Computed values

Crystal  Space group  System  Method  Remark  Result
Zn at the Σ7(321)[-111] symmetric tilt GB in fcc Ir  -  on Ir sites, solute coverage 3.62 atoms/nm²  LAK + Landauer transport  the same calculation in r2SCAN missed its lab check on pure metals' clean boundaries; may not be converged  segregation-induced change in GB specific resistance 0.019 fΩ m²; RA 0.836 fΩ m²; mean reflection coefficient for electrons 62.2 %; Landauer conductance divided by cross-sectional area 0.7450 ×10¹⁵ S/m²
TaAs  I41md  free-standing 0.59 nm thick (001) film, 4 atomic layers, unlike faces with the top one Ta-terminated, with 8.4 H atoms/nm² adsorbed in an ordered layer on the top face, 300 K, current along the more conductive in-plane <100> axis  r2SCAN  not checked against measurements; magnetic here, unlike the bulk, perhaps spuriously; functionals differ widely on its moments  ballistic Landauer conductance per width 2.73 G₀/nm; Sharvin conductance per unit area 0.361 ×10¹⁵ S/m²; Sharvin conductance per unit area relative to the bulk value 8.85; σ/σ_bulk in the constant relaxation time approximation with τ = τ_bulk 6.61; G↑/(G↑ + G↓) in the ballistic limit (↑ = majority spin) 54 %; G_bal/G_bal,clean along the same crystal direction 0.616
Nb_2 on clean α-Al2O3(0001)  -  prior to any reaction with the substrate  rev-vdW-DF2  the same calculation in r2SCAN+rVV10 missed its lab check  total energy difference, heaped or upright configuration minus flat-lying configuration 0.44 eV
the transition state of the gas-phase oxidative addition MoHCp(CO)2 + Si2H6 → MoH(SiH3)2Cp(CO)2  -  singlet path  ωB97X-D3(BJ)  -  imag. freq. (abs. value) 408 cm-1; Hirshfeld partial charge summed over the first reactant's atoms 0.06 e
O vacancy near the interface between amorphous Al2O3 and monolayer WSe2, Al2O3 on top  -  3.2 Å into the amorphous Al2O3 from interface 1, total charge +1, reaction: H in the O vacancy → the vacancy + H on a nearby anion  HSE06+D3(BJ)  one path at one site in one model; an end point may not be fully relaxed; may include a change elsewhere in the stack; a higher saddle may be missing; the path dips below its end; not checked against measurements  reverse activation energy 0.60 eV
hydrolysis of the Ge–Si bond in the SiGe cluster model Ge(SiH3)(OH)2-SiH3 by H2O in aqueous solution  -  1 further explicit water, in pure water, direct path with no adduct  PBE0-D3(BJ)/SMD//B3LYP-D4  this method missed its lab check  reactant-complex free energy at 25 °C, referenced to the free reactants 11.1 kJ/mol; Gibbs energy of activation Δ‡G at 25 °C referenced to the separated reactants (Ge–O bond making, Ge–Si bond breaking, hydrogen transfer) 161.5 kJ/mol; ΔGPC relative to isolated reactants (T = 25 °C) 1.8 kJ/mol
bare, unpassivated (001) surface of the C54 polymorph of TiSi2  -  N atom (bonded to 2 C and Hf, and to Ti of the surface; one of 2 alike) of intact adsorbed HfCp(NMe2)3, adsorbed at a surface density of 0.64 × 10¹⁴ per cm²  r2SCAN ΔSCF on r2SCAN+rVV10 geometries  not checked against measurements; the thin slab distorts; the surface is metastable, as it has a lower form; partly dissociated, with a bond stretched by over 18%; at best metastable, as a reacted form is lower  core-level N 1s binding-energy shift (relative to N bonded to 2 C and Hf in gaseous HfCp(NMe2)3, a mean over 3 such atoms, after adding the adsorbate-free surface's work function) -0.54 eV; initial-state part of the N 1s shift (relative to N bonded to 2 C and Hf in gaseous HfCp(NMe2)3, a mean over 3 such atoms, after adding the adsorbate-free surface's work function) 1.42 eV; final-state (screening) part of the N 1s shift (relative to N bonded to 2 C and Hf in gaseous HfCp(NMe2)3, a mean over 3 such atoms, after adding the adsorbate-free surface's work function) -1.96 eV
CH3CCHCCH2(ads) → CH2CCHCCH2(ads) + H(ads) on Al/Cu-terminated η2-CuAl(001) in the b < c < a axis setting  -  -  optB88-vdW//rev-vdW-DF2  not checked against measurements  reaction energy relative to isolated adsorbed species, without coadsorbate interactions 0.31 eV
intermediate of the gas-phase reaction Ru(C2H5)Cp(CO)2 + Si(NH2)(OSiH3)3 → Ru(NHSi(OSiH3)3)Cp(CO)2 + C2H6  -  singlet, in which the incoming O or N is bound to a CO's carbon; second reactant: a molecular model of an amino group on oxide; surface modeled: silicon oxynitride  PW6B95-D3(BJ)//ωB97X-D3(BJ)  not checked against measurements  H(298 K) − ΣH(free reactants, 298 K) 24.7 kJ/mol
Hf1 O2  -  primary knock-on hafnium atom, m-phase (baddeleyite), a < b < c, β = 99°, 7 oxygen neighbours, supercell of 192 atoms at 0 K, launched along [-0.66 0.46 -1], 10° from pointing at a bonded neighbour, closest approach of the path line 0.4 Å to the O atom 2.2 Å ahead, single 61.6 eV recoil event  r2SCAN molecular dynamics  -  distance of the primary knock-on atom (PKA) from its initial position at 8.2 fs 0.66 Å; distance of the primary knock-on atom (PKA) from its initial position at 12.43 fs 0.97 Å; distance of the primary knock-on atom (PKA) from its initial position at 18.92 fs 1.38 Å; distance of the primary knock-on atom (PKA) from its initial position at 28.21 fs 1.90 Å; distance of the primary knock-on atom (PKA) from its initial position at 42.82 fs 2.60 Å; distance of the primary knock-on atom (PKA) from its initial position at 61.91 fs 3.30 Å
α-cristobalite SiO2(101) surface with a single-silanol density of 4.9 nm⁻²  -  reaction O-SiHMe(OEt)* + O3 → O-SiH(OEt)(OOOMe)* (oxidant's insertion; following O-H* + SiHMe(OEt)2 → O-SiHMe(OEt)* + EtOH; the grafted Si is bonded to one O of the surface), cell cross-section 1.63 nm² parallel to the surface  transition-state theory on rev-vdW-DF2//r2SCAN+rVV10  not checked against measurements; a lower path may exist; one determinant describes ozone poorly  log₁₀ of the first-order rate constant for reaction from the adsorbed state, in s⁻¹, at 300 °C 4.3; log₁₀ of the first-order rate constant for reaction from the adsorbed state, in s⁻¹, at 400 °C 5.4
Se at the site of a nitrogen dangling bond with two Si neighbours and one Ga neighbour, near a Si3N4–polar Al0.25Ga0.75N interface  -  within amorphous Si3N4, 1.4 Å from interface 1 (Al0.25Ga0.75N (0001), metal face, against Si3N4)  TASK  one site in one model; one charge is only metastable; the glass itself may hold the carrier; the carrier is trapped on other atoms nearby; the same calculation in HSE06 missed its lab check  E(+1/0) − EV, with EV of Al0.25Ga0.75N 0.22 eV
free-standing rutile (P42/mnm) TiO2(110) slab with 6 cation layers  -  p(2×1), clean surfaces, 1 Ce on Ti sites per 38 Å², dopants in the top cation layer  LDA on r2SCAN+rVV10 geometries  the same calculation in r2SCAN+rVV10 missed its lab check  ΔE_seg(Ce) relative to the middle of the film, < 0 if favorable -0.772 eV per Ce
amorphous InGaZnO4 with 6.9 OH per nm²  -  band of the Ga-O stretch of OH bonded to Ga and W (mixed with the antisymmetric W-F stretch of F bonded to W; Ga-F stretch of F bonded to Ga and W; one mode per cell) at the reacting site after the step O-H* + WF6 → O-WF5* + HF, 1.2 nm² cell  r2SCAN+rVV10  such values missed their lab check in r2SCAN+rVV10; one small patch, and a learned potential made the glass; the product may have lower forms  harmonic vibrational wavenumber ν̃ 586 cm-1
gaseous IrCp(py)  -  name: (cyclopentadienyl)(pyridine)iridium  G0W0@ωB97X-D3(BJ)//ωB97X-D3(BJ)  not checked against measurements  vertical ionization energy from occupied level 1 (counted from the HOMO, degenerate levels as one) 7.4 eV; vertical ionization energy from occupied level 2 (counted from the HOMO, degenerate levels as one) 8.3 eV; vertical ionization energy from occupied level 3 (counted from the HOMO, degenerate levels as one) 8.9 eV; vertical ionization energy from occupied level 4 (counted from the HOMO, degenerate levels as one) 8.9 eV; vertical ionization energy from occupied level 5 (counted from the HOMO, degenerate levels as one) 9.8 eV; vertical ionization energy from occupied level 6 (counted from the HOMO, degenerate levels as one) 9.8 eV
a-Hf2Si2O5N2  -  reaction Hf-O + HBr → Hf-Br + H-O of one molecule with one Hf-O bond, at one 2.09 Å bond picked as typical, with the attacked Hf bonded to 5 O and 2 N, and the leaving O to 3 Hf at angles of 99° and 132° to the bond, in the product  r2SCAN+rVV10  a learned potential made the glass; other bonds change too; the molecule splits at another bond first; the attacked bond doesn't fully break  atoms-in-molecules (AIM) charge on the Hf undergoing attack 2.52 e; leaving O Bader charge -1.37 e; Bader charge q of the Br from the incoming molecule -0.56 e; partial charge (Bader) on the transferred H 0.63 e